First-principles data

The (110) face of zircon-type scandium orthophosphate (#141) (7.0 Å thick) was studied in RPBE, where its electron affinity (EA) equals 3.45 eV. The (11-20) face of AsHg2I (#160) (6.7 Å thick) was studied in DFT (PBEsol), where its average distance from each atom to its closest neighbor equals 2.589 Å, its slab thickness between the outermost nuclei equals 5.069 Å and its shortest interatomic distance equals 2.500 Å. Cr3Si2V3 (#155) was studied in DFT (PBEsol), where its volume per atom equals 11.8 Å^3/atom. Within PBE+D3(BJ), Ga12S2SeTe9 (#157) is found to have a hole effective mass (harmonic mean over directions) of 0.244 m_e and a ΔH_mix relative to Ga4Te3Se (P3m1) and Ga4Te3S (P3m1) of -0.944 meV per atom. Within DFT (PBEsol), a neutral B vacancy in HfTiBN (R3m) (28-atom cell) is found to have a DOS within ~0.4 eV of EF of 0.269 states/eV per atom. The (11-20) face of AsGa2Sb (#160) (10.4 Å thick) was studied in DFT (PBEsol), where its E_surf equals 0.55 J/m². Ge2O6Ti (#15) was studied in SevenNet-l3i5 (machine-learned potential), where its volume per atom equals 13.3 Å^3/atom. A sheet of TiSnS4 (C2/m) (3 layers) was studied in r²SCAN+rVV10, where its E_vac − E_VBM equals 6.67 eV.